compound	symmetry	theory	mean electron effective mass [m_e]
V2O3F	Amm2	r²SCAN+U	6.10
C18H16ClN3O2	P-1	r²SCAN+rVV10	9.90
Ba6AsSe3S2	C2/m	r²SCAN+rVV10	25.00
Rb2InBr5	I4mm	r²SCAN+rVV10	0.50
Sm2DyErN4	P2/m	r2SCAN meta-GGA	0.17
Rb2Th(SH)2S2	C2/m	r²SCAN+rVV10	0.99
Ca2TeF2	I4/mmm	r2SCAN meta-GGA	1.20
CaPuV2O8	I-4m2	r2SCAN meta-GGA	16.00
K4CoMo4O15	P-1	r²SCAN+U	21.00
CsKNbCl6	P-31c	r²SCAN+rVV10	12.00
In4S3	Pnnm	r²SCAN+rVV10	0.23
AgCd2GaSe4	I-42m	r²SCAN+rVV10	0.11